{"compound": "CoRh5", "space_group": "P4/mmm", "method": "BLYP+SOC", "net spin moment [Bohr magnetons per atom]": 0.00}
{"compound": "MgNiSb", "space_group": "F-43m", "system": "constrained to the InNiSb lattice", "method": "r²SCAN", "net spin moment [Bohr magnetons per atom]": 0.00}
{"compound": "Cu4ErZn", "space_group": "F-43m", "method": "r²SCAN", "remark": "doubtful: the run may have ended in a false, metastable or unconverged electronic or spin state", "net spin moment [Bohr magnetons per atom]": 0.46}
{"compound": "AgMn2InTe4", "space_group": "I-42m", "system": "-0.75% biaxial strain in the (001) plane", "method": "mBJ", "net spin moment [Bohr magnetons per atom]": 0.00}